rock-salt calcium sulphide (Fm-3m, cubic) by DFT (PBEsol) → G_VRH 42.12 GPa, isotropic Young's modulus in the Voigt–Reuss–Hill (VRH) scheme 103.0 GPa, elastic stiffness constant C11 139.1 GPa, elastic stiffness constant C12 23.16 GPa, elastic stiffness constant C44 33.95 GPa